First-principles data

At the r2SCAN+rVV10 level, a film of SnSe(010) (Cmcm) on BaSnO3(100) (Pm-3m), lattice match 2 shows an interfacial work of separation of 0.859 J/m², a shortest nearest-neighbor distance across the interface of 2.18 angstrom and an interface dipole potential step ΔV of 0.124 eV.
According to r2SCAN+rVV10, a film of YInO3(10-10) (P6_3cm) on InAs(100) (F-43m) has an interfacial work of separation of 1.23 J/m², a shortest nearest-neighbor distance across the interface of 2.12 angstrom and an interface dipole potential step ΔV of -1.04 eV.
At the r2SCAN+rVV10 level, a film of C(0001) (P6_3/mmc) on Al(111) (Fm-3m) shows an interfacial work of separation of 0.372 J/m², a shortest nearest-neighbor distance across the interface of 3.55 angstrom and a work function of C minus that of Al of 0.121 eV.
At the r2SCAN+rVV10 level, a film of V2Se9(110) (C2/c) on AgIn5Se8(001) (P-42m) shows an interfacial work of separation of 0.258 J/m², a shortest nearest-neighbor distance across the interface of 2.74 angstrom and an interface dipole potential step ΔV of -0.0934 eV.
According to r2SCAN+rVV10, Aem2 Bi2TeO5(100) on F-43m GaAs(110) has an interfacial work of separation of 0.405 J/m², a shortest nearest-neighbor distance across the interface of 1.99 angstrom and an interface dipole potential step ΔV of -1.20 eV.
According to r2SCAN+rVV10, P-3m1 Ho2O2Se(01-11) on P63/m Si3N4(10-10), fit 2 has an interfacial work of separation of 1.78 J/m², a shortest nearest-neighbor distance across the interface of 1.67 angstrom and an interface dipole potential step ΔV of -1.30 eV.
At the r2SCAN+rVV10 level, a film of TlBr(100) (Pm-3m) on BaSnO3(100) (Pm-3m) shows an interfacial work of separation of 0.883 J/m², a shortest nearest-neighbor distance across the interface of 2.70 angstrom and an interface dipole potential step ΔV of -1.05 eV.
At the r2SCAN+rVV10 level, Fm-3m BaSe(100) on P-4m2 Ga2AsP(100) [zincblende (110)], fit 3 shows an interfacial work of separation of 0.461 J/m², a shortest nearest-neighbor distance across the interface of 2.57 angstrom and an interface dipole potential step ΔV of -1.52 eV.
According to r2SCAN+rVV10, a film of Cs2HgO2(001) (I4/mmm) on InAs(110) (F-43m), lattice match 2 has an interfacial work of separation of 0.160 J/m², a shortest nearest-neighbor distance across the interface of 3.82 angstrom and an interface dipole potential step ΔV of -1.04 eV.
According to r2SCAN+rVV10, Re(0001)/ZrSiO4(100) (remark: this method failed a lab check: a work of adhesion's change between two substrates) has an interfacial work of separation of 1.13 J/m², an interfacial work of adhesion (bounded above by 2γ of the metal) of 1.13 J/m² and a θ_c of 130 deg.
At the r2SCAN+rVV10 level, Ti(0001) on KCl(110) (rock salt structure) (remark: this method failed a lab check: a work of adhesion's change between two substrates) shows an interfacial work of separation of 0.750 J/m², an interfacial work of adhesion (bounded above by 2γ of the metal) of 0.752 J/m² and a θ_c of 133 deg.
According to r2SCAN+rVV10, Fm-3m Co(100) on R-3m NaTmS2(10-14) (remark: this method failed a lab check: work of separation) has an interfacial work of separation of 1.26 J/m².
According to r2SCAN+rVV10, a film of NaTmS2(10-14) (R-3m) on Ga2Se3(010) (Cc) has an interfacial work of separation of 0.650 J/m², a shortest nearest-neighbor distance across the interface of 2.35 angstrom and an interface dipole potential step ΔV of -1.10 eV.
At the r2SCAN+rVV10 level, a film of ZnTiO3(0001) (R-3) on ZrS2(0001) (P-3m1) shows an interfacial work of separation of 0.487 J/m², a shortest nearest-neighbor distance across the interface of 2.51 angstrom and an interface dipole potential step ΔV of 0.460 eV.
At the r2SCAN+rVV10 level, P-3m1 HfS2(0001) on P63/mmc GaSe(0001) shows an interfacial work of separation of 0.274 J/m², a shortest nearest-neighbor distance across the interface of 3.79 angstrom and an interface dipole potential step ΔV of 0.00748 eV.
At the r2SCAN+rVV10 level, a film of W2B(001) (I4/mcm) on AlP(100) (F-43m) (remark: this method failed a lab check: work of separation) shows an interfacial work of separation of 3.78 J/m².